Computed values

| Formula | System | Functional | Remark | ΔBE(Br 3d5/2) vs. Br bonded to Si in SiBr4(g) (adsorbate-free surface work function Φ added) [eV] |
|---|---|---|---|---|
| bare Ir(111) | Br atom (bonded to Si) of intact adsorbed SiBr4, coverage 0.98 per nm² | RPBE ΔSCF on r2SCAN+rVV10 geometries | not checked against measurements; at best metastable, as a reacted form is lower; a charge-transfer final state, so the main line may lie higher | -2.30 |